NbN (space group P-6m2), Ge diffusing by the vacancy mechanism, substituting for N, as a complex with a vacant N site; RPBE on r2SCAN geometries (remark: not checked against measurements; a structure wasn't relaxed in its final electronic state; activation energies built on it missed their lab check); E_m in the (001) plane 3.51 eV; upper bound on the migration barrier for three-dimensional diffusion 5.32 eV; energy of the highest solute–vacancy exchange transition state above the lowest-energy solute–vacancy pair 2.79 eV
ordered In0.5Al0.5P (space group P-4m2), Ag at the Al position; DD-RSH-CAM (remark: less sure for a partly filled d or f shell); acceptor ionization energy (0/-) 0.57 eV; charge-state transition level (0/-) under the CBM 1.80 eV; charge-state transition level (-/2-) referenced to the VBM 1.03 eV; charge-state transition level (-/2-) under the CBM 1.34 eV